First-principles data

DFT (PBEsol) gives FeNb₄S₈ (space group F-43m) a mass per unit volume of 4.721 g cm⁻³, a ⟨d_NN⟩ of 2.345 Å, a unit-cell parameter a of 9.873 Å and an average Nb-site bond length (6 nearest neighbors) of 2.501 Å.

MACE-MPA-0 (machine-learned potential) predicts that Zn₂LiNa₃S₄ (space group Imm2) has a G_Hill of 12.92 GPa, a Hill-averaged Young's modulus of 33.78 GPa, a ν (Hill average) of 0.307, an isotropic aggregate V_P of 4.199 km/s, a v_t (polycrystal) of 2.217 km/s and a Debye temperature from elastic constants of 266.8 K.

DFT (PBE) gives beta-K₂CO₃ a unit-cell parameter a of 5.693 Å, a unit-cell parameter b of 10.12 Å, a c-axis length of 6.986 Å, a mass per unit volume of 2.312 g cm⁻³, a ⟨d_NN⟩ of 1.796 Å and an angle between the a and c axes of the conventional cell of 99.42 deg. Experimentally, K2CO3 (P21/c) has a density of 2.4 g/cm³.

r2SCAN meta-GGA predicts that Mn (space group Im-3m) has a DOS within ~0.2 eV of E_F of 1.864 states/eV per atom, a ⟨v_F⟩ of 2.407 10⁵ m/s, a spin polarization around the Fermi energy of 78.46 % and a maximum site-projected spin moment of 1.181 μ_B. As measured, Mn (α, I-43m) has an ordered moment of 0.5 μB (for Mn, neutron diffraction).

GFN1-xTB (tight binding) gives 4H-Si (biaxially strained by +3% in the (11-20) plane) a calculated minimum direct band gap of 0.845 eV. In experiments on unstrained Si (Fd-3m), the smallest direct gap is 3.5 eV (approximate value).

PET-OMat-S (machine-learned potential) predicts that ZnS3 (space group P-4m2) has an average volume per atom of 19 A^3/atom.

DFT-LDA predicts that HfO2 (space group Pca21) (+1% biaxial strain in the (001) plane) has a hole effective mass (harmonic mean over directions) of 1.820 m₀.

DFT (PBEsol) gives CoNi3GeSi3 (space group Pm) (-1% biaxial strain in the (001) plane) an average volume per atom of 12 A^3/atom.

DFT (PBEsol) gives Cs2InAlCl6 (space group Fm-3m) a calculated bandgap of 2.7 eV.

DFT (PBE) predicts that HgZnSeTe (space group R3m) (+2% uniaxial strain along [11-20]) has a calculated bandgap of 0.0 eV.

DFT (PBEsol) gives Hf₂Sr₂SiCl₅ (space group Immm) (remark: doubtful) a DOS within ~0.2 eV of E_F of 0.239 states/eV per atom.

DFT (PBEsol) predicts that Hg₄TeSeS₂ (space group Cm) has a calculated bandgap of 0.0 eV.

CHGNet 0.3.0 (machine-learned potential) predicts that GeSn (space group Fm-3m) has an isotropic aggregate V_P of 3.413 km/s, a v_t (polycrystal) of 1.337 km/s and a Debye temperature from elastic constants of 153.8 K.

DFT-LDA gives Cu2SnS3 (space group Cc) (+2% biaxial strain in the (001) plane) an E_strain of 7.180 meV per atom and an average in-plane stress (σ_xx + σ_yy)/2 (tensile > 0) of 2.971 GPa.

DFT (PBE) predicts that In₂AlN₃ (space group P-3m1) has an average volume per atom of 11 A^3/atom.

PET-MAD-S 1.6 (machine-learned potential) predicts that LiRh3 (space group Imm2) has an average volume per atom of 13 A^3/atom.

MACE-MPA-0+D3(BJ) (machine-learned potential) predicts that P₂TeO₈ (space group C2/m) has an average volume per atom of 13 A^3/atom.

PET-MAD-S 1.6 (machine-learned potential) predicts that TiWSiGe (space group Pmm2) has a bulk modulus B of 148 GPa.

DFT (PBEsol) gives ScLaCoO₄ (space group I4mm) a mass per unit volume of 6.386 g cm⁻³, a ⟨d_NN⟩ of 1.989 Å, a unit-cell parameter a of 3.683 Å, a c-axis length of 11.76 Å and an average Co-site bond length (5 nearest neighbors) of 1.895 Å.

DFT (PBEsol) predicts that In₂Zr₃La₃C₂ (space group P-4m2) (lattice fixed to that of Sr₃Zr₃In₂C₂) has a DOS within ~0.2 eV of E_F of 0.552 states/eV per atom.

DFT-LDA predicts that Mo₂SeTe₃ (space group P-3m1) (P-3m1-type order, 20% pairs of dissimilar atoms) (remark: doubtful) has a conduction-band effective mass of 0.74 m₀.

r2SCAN+rVV10 gives Ba₂SO (space group P4/mmm) an average volume per atom of 28 A^3/atom.

r2SCAN meta-GGA gives PdIrSi₂ (space group Pmn2₁) (biaxially strained by -1.5% in the (001) plane) an average volume per atom of 14 A^3/atom.

revPBE+D3(BJ) predicts that rhombohedral Al₄C₃ (remark: doubtful) has a conduction-band effective mass of 0.35 m₀.